With r2SCAN+U, we obtain for Pd9Mn4O26 in C2/m a maximum atomic magnetic moment μ_max of 2.58 μB, a saturation magnetisation μ_0M_s of 0.00 T and an energy of the lowest non-ferromagnetic order relative to the ferromagnetic state of -8 meV per magnetic atom.

Calculations on PdRbF4 in C2/c with DFT (r2SCAN) yield a total magnetic moment per atom of 0.00 μB per atom.

With r2SCAN+rVV10, we obtain for RbAlO4H4 in I-4 a ΔEf of -1.78 eV per atom.

With DFT (r2SCAN), we obtain for Be2Co3Hf in P6/mmm a volume of 11.2 Å3/atom.

With hybrid DFT (HSE06), we obtain for Th3O4TeSe in I4mm a calculated energy band gap of 1.68 eV.

With r2SCAN+rVV10, we obtain for Bi2SrCs4 in P42/mcm a volume of 49.0 Å3/atom.

With rev-vdW-DF2, we obtain for ordered Cs0.5Li0.5TlCl3 in P3m1 a volume of 27.9 Å3/atom.

Calculations on silicon pyrophosphate (SiP2O7) in R-3 with GW (G0W0 from r2SCAN) yield a calculated energy band gap of 10.02 eV.

With r2SCAN+rVV10, we obtain for gold(I) iodide (AuI) in P-31m a total magnetic moment per atom of 0.00 μB per atom.

With r2SCAN+rVV10, we obtain for PrNaSe2 in R-3m (remark: 4f moments left out) a total magnetic moment per atom of 0.00 μB per atom.

With r2SCAN+rVV10, we obtain for ordered CsI0.75Cl0.25 in Pmmm a D_calc of 4.49 g/cm3, a decomposition energy (negative if stable) of 25 meV per atom and an E_coh of 3.01 eV per atom.

Calculations on FeTlO2 in R3 with r2SCAN+U yield a D_calc of 6.65 g/cm3 and a decomposition energy (negative if stable) of 44 meV per atom.

When NiCr2O4 (Fd-3m) is measured, the optical gap is 1.8 eV (spinel, ceramic, 298 K, UV-Vis absorption). With DFT (r2SCAN), we obtain for spinel nickel chromite in Fd-3m a calculated energy band gap of 1.29 eV.

Calculations on PbBrCl in P-62m with hybrid DFT (HSE06) yield a calculated energy band gap of 3.62 eV.

Calculations on HfNaCsF6 in F-43m with hybrid DFT (HSE06) yield a volume of 19.2 Å3/atom.

With DFT (r2SCAN), we obtain for TiMnNaF6 in P42nm a D_calc of 3.41 g/cm3, a decomposition energy (negative if stable) of 6 meV per atom and an E_coh of 4.86 eV per atom.